Calculated properties

NbSbO4 in P-1 by DFT (r2SCAN) => elastic tensor component C24 -16.0 GPa, elastic tensor component C25 -1.4 GPa, elastic tensor component C26 0.7 GPa, elastic tensor component C34 -1.3 GPa, elastic tensor component C35 -1.6 GPa, elastic tensor component C36 -4.6 GPa
KV5Te8 in C2/m by r2SCAN+rVV10 => electron occupation of the 3p subshell per potassium atom 6.0, band center ε_3p − EF of occupied K states -14.96 eV, electron occupation of the 3d subshell per vanadium atom 3.8, band center ε_3d − EF of occupied V states -1.73 eV, electron occupation of the 5s subshell per tellurium atom 1.8, band center ε_5s − EF of occupied Te states -11.35 eV
KAu2AsS4 in I222, no. 23 by r2SCAN+rVV10 => As NQCC (absolute value) 9.00 MHz, highest As NQR frequency 4.52 MHz, Vzz at the S nucleus 19.5 ×10²¹ V/m², electric field gradient asymmetry η at the sulfur nucleus 0.81, S NQCC (absolute value) 32.8 MHz, highest S NQR frequency 18.1 MHz
Al(HPO4)(H2PO4)·4H2O in P2_1, no. 4 by r2SCAN+rVV10 => E_hull 0.0 meV atom⁻¹, cohesive energy (E_coh) 4.41 eV/atom, calculated density 2.27 g/cm³
KAlPo2 in I4/mcm, no. 140 by r2SCAN+rVV10 => mean Bader atomic volume of potassium 21.9 Å³, mean Bader atomic volume of aluminum 10.6 Å³, mean Bader atomic volume of polonium 51.9 Å³
ScRh6Al5 in Cmmm, no. 65 by DFT (r2SCAN) => lightness (L*) 73, CIELAB a* 2, colour coordinate b* 1, C* 2
Ba2Cr2Ti4O13 in C2/m, no. 12 by r2SCAN+U => mh* along c 9.7 m_e, effective hole mass mh along the reciprocal axis a* 45 m_e
Cs3TlPu2Cl9 in C2/m, no. 12 by r2SCAN+U => cell volume per atom 37.0 Å3/atom
Fe2IrO6 in Pnnm, no. 58 by hybrid DFT (HSE06) => calculated lowest direct bandgap 1.59 eV
Ba5Rh2Zn5 in C2/m, no. 12 by DFT (r2SCAN) => average Bader charge of Ba 1.12 e, average Bader charge of Rh -1.23 e, average Bader charge of Zn -0.63 e
Ca4InSnN2 in Amm2 by DFT (r2SCAN) => Fermi-level density of states g(EF) in the presence of SOC 0.19 per eV per atom
ScHfPd4Ga2 in P-6m2 by DFT (r2SCAN) => absorptive part ε2 of the interband dielectric function averaged from 800 to 2500 nm 25
Pd5AlSn in P4/mmm by DFT (r2SCAN) => lightness (L*) 81, CIELAB a* 1, colour coordinate b* 3, C* 4
Mg2RhSn2 in C2/m, no. 12, 119Sn Mössbauer effect by DFT (r2SCAN) => site-averaged isomer shift δIS (CaSnO3 or SnO2 reference) 1.95 mm/s
ZnFe2AsO4 in C2/c, no. 15 by hybrid DFT (HSE06) => magnitude of the largest Fe magnetic moment within atomic spheres 3.43 μ_B
La4PSe3 in Cmmm by r2SCAN+rVV10 (remark: metallic, and in good metals electrons carry most of the heat) => bulk modulus divided by modulus of rigidity 1.85, longitudinal speed of sound 4.61 km s⁻¹, sound velocity vT (shear mode) 2.58 km s⁻¹, average elastic wave velocity vm 2.87 km s⁻¹, Debye temperature (ΘD) 282 K, κ_min 0.59 W m⁻¹ K⁻¹